Compound & Symmetry & Functional & ρ [g/cm³] & Signed distance to the hull of all other phases (positive above) [meV atom⁻¹] & Atomization energy per atom [eV per atom] & Total DOS at the Fermi energy [per eV per atom] \\
\hline
AlZr$_{3}$N$_{2}$ (aluminum zirconium nitride) & P6$_{3}$/mmc & r²SCAN & 6.11 & 46 & 6.48 & 0.39 \\